aqueous cleavage of the Si-Si bond of SiH3-SiH3 (a cluster model of silicon) by two HF, 3 additional explicit water molecules, 1 M preassociated etchant, direct pathway without adduct formation by r2SCAN-D4/SMD//B3LYP-D4 (remark: this method missed its lab check) → ΔG‡ at 25 °C (maximum rise in G from the reactants or any prior minimum) 115.0 kJ mol⁻¹, base-10 logarithm of the per-bond Eyring rate in s⁻¹ at 25 °C and a pre-associated etchant concentration of 1 mol L⁻¹ -7.4
hydroxylated α-Al2O3(0001) (15.3 bridging OH/nm²), band of the O-H stretch of OH bonded to two Al (the higher in wavenumber of 2 such; 3 modes per cell) at the reacting site before the step O-H* + SiCl4 → O-SiCl3* + HCl, in-plane cell area of 1.4 nm² by r2SCAN+rVV10 (remark: such values missed their lab check in r2SCAN+rVV10) → intensity-weighted mean harmonic frequency 3865 cm⁻¹, Morse-estimated fundamental ν_01 3678 cm⁻¹, harmonic wavenumber after deuteration (H → D) 2813 cm⁻¹
clean ruthenium (0001) surface, tricarbonyl(trimethylenemethane)ruthenium adsorbed on a full inhibitor layer of 1,3-dimethylimidazol-2-ylidene (bound by IMe → C5H7N2* + ½ H2; 3.8 per nm²), A = 1.57 nm² per cell by transition-state theory on r2SCAN+rVV10 (remark: not checked against measurements; with estimated vibrations) → 150 °C rate constant for desorption as the intact molecule, as log10(k/s⁻¹) 12.4
amorphous In-Ga-Zn oxide (In:Ga:Zn = 2:1:1), Zn atom (bonded to 4 O at 1.93 to 1.99 Å), defect-free, quenched sample 1 by LAK on r2SCAN geometries (remark: such values missed their lab check; a learned potential made the glass) → ⁶⁷Zn quadrupole coupling constant (C_Q) 15.8 MHz
a free-standing (0001) film of 8 cation layers cut from α (corundum, R-3c) Ga2O3, indexed on a 5.0 × 5.0 × 13.4 Å cell, bare by r2SCAN on r2SCAN+rVV10 geometries (remark: not checked against measurements) → surface energy γ (mean of both faces) 1.3 J/m², energy relative to the bulk β (C2/m) phase 241.0 meV per cation, energy of the crystal that it was cut from relative to the bulk β (C2/m) phase 28.6 meV per cation, size of the vacuum-level shift from one face to the other 0.00 eV
an adlayer of NH on Si-terminated tetragonal MoSi2(112), 1.24 nm² cell by optB88-vdW//rev-vdW-DF2 (remark: not checked against measurements; the surface itself rearranges; at best metastable in rev-vdW-DF2; a forced packing, past saturation) → mean formation energy per adsorbate at 17.7 per nm², against NH3(g) and H2(g) 0.00 eV, mean formation energy per adsorbate at 19.4 per nm², against NH3(g) and H2(g) 0.31 eV
a Ge dangling bond (backed by three Ge) with added H near the interface of Al2O3 on Ge(001), 0.5 Å into the Ge from interface 2, the lower (001) face of Ge against Al2O3 by DFT-r2SCAN (remark: one site in one model; a lower structure may be missing; not checked against measurements) → energy of passivation with H2 molecules as the source or sink of atoms (E_F midway between the Ge VBM and CBM, negative if exothermic) -0.41 eV
amorphous organosilicate dielectric (SiCOH) averaging 0.67 methyl groups per silicon atom (simulated as Si27C18O45H54), reaction Si-O + HF → Si-F + H-O of one molecule with one Si-O bond, for one representative 1.61 Å Si–O bond, attacked Si coordinated by 4 O, leaving O by 2 Si, Si–O–Si angle 145° by PBE0-D3(BJ) on r2SCAN+rVV10 geometries (remark: not checked against measurements; the glass is a bond-switching model) → ΔE(free molecule + empty glass → pre-reaction complex) -0.42 eV